First-principles data

hybrid DFT (HSE06) gives MnGa2S4 (I-4) (temperature: 300) (remark: without scattering by spins) a lattice thermal conductivity in its best direction at 300 K by the Boltzmann equation in HSE06 of 14.80 W/(m K), a mean lattice thermal conductivity with one isotope of each element at 300 K by the Boltzmann equation in HSE06 of 11.94 W/(m K), a lattice thermal conductivity along a at 300 K by the Boltzmann equation in HSE06 of 10.30 W/(m K), a lattice thermal conductivity along b at 300 K by the Boltzmann equation in HSE06 of 10.30 W/(m K) and a lattice thermal conductivity along c at 300 K by the Boltzmann equation in HSE06 of 14.80 W/(m K).